formula & space group & case & functional & remark & result \\
\hline
rhombohedral bismuth telluride & - & Li$_\text{i}$ defect & DD-RSH-CAM + a hydrogenic model with r²SCAN's band mass & a lower state may be missing; spin-orbit coupling matters here, and is left out; this method missed its lab check & (+1/0) level relative to the valence band maximum 0.70 eV; (+1/0) level's depth below the conduction band minimum 0.00 eV \\
ordered Hf$_{0.5}$Zr$_{0.5}$O$_2$ & P$\bar{1}$, triclinic & Pd$_\text{i}$ defect, alloy with an ordered atomic arrangement & DD-RSH-CAM & a lower state may be missing; less sure for a partly filled d or f shell; the carriers may be the host's own; a charge may not be stable; this method missed its lab check & (+4/+3) level relative to the valence band maximum 0.54 eV; (+4/+3) level's depth below the conduction band minimum 5.99 eV \\
silicon (Si) & - & (S$_\text{Si}$–C$_\text{Si}$) defect complex, net magnetization 1 μB (q = +1), 0 μB (q = 0) & HSE & - & (+1/0) level relative to the valence band maximum 0.42 eV; (+1/0) level's depth below the conduction band minimum 0.72 eV \\
cubic ordered Mg$_{0.125}$Zn$_{0.875}$Se & F$\bar{4}$3m, cubic & Sb$_\text{Mg}$ defect, alloy with an ordered atomic arrangement & HSE & the host's gap may be too narrow & (+2/+1) level relative to the valence band maximum 0.58 eV; (+2/+1) level's depth below the conduction band minimum 1.92 eV; (+1/0) level relative to the valence band maximum 2.02 eV; (+1/0) level's depth below the conduction band minimum 0.48 eV \\
cubic ordered Mg$_{0.25}$Zn$_{0.75}$Se & P$\bar{4}$3m, cubic & La$_\text{Zn}$ defect, alloy with an ordered atomic arrangement & HSE06 + a hydrogenic model with r²SCAN's band mass & less sure for a partly filled d or f shell; the host's gap may be too narrow; this method missed its lab check & (+1/0) level relative to the valence band maximum 2.61 eV; (+1/0) level's depth below the conduction band minimum 0.03 eV \\
Nb substituting for N in free-standing single-layer h-BN & - & - & r²SCAN+rVV10 + spin-orbit coupling & the same atoms are lower as another defect; such values missed their lab check & (+1/0) level relative to the valence band maximum 1.20 eV; CTL (+1/0) w.r.t. vacuum -4.84 eV; (0/-1) level relative to the valence band maximum 3.74 eV; CTL (0/-1) w.r.t. vacuum -2.30 eV \\
4H-silicon carbide & - & (B$_\text{C}$–Al$_\text{Si}$) defect complex, ground-state configuration in each charge state & r²SCAN & not checked against measurements & (0/-1) level relative to the valence band maximum 0.64 eV; rate of change with pressure of E$_T$ − E$_V$ for the (0/-1) level 1 meV/GPa; pressure coefficient of the (0/-1) transition level relative to the conduction band, as depth below the CBM 1 meV/GPa \\
sapphire (aluminum oxide) & - & (H$_\text{i}$–Zr$_\text{Al}$) defect complex, ground-state configuration in each charge state & HSE & not checked against measurements & (0/-1) level relative to the valence band maximum 6.99 eV; rate of change with pressure of E$_T$ − E$_V$ for the (0/-1) level 16 meV/GPa; pressure coefficient of the (0/-1) transition level relative to the conduction band, as depth below the CBM 35 meV/GPa \\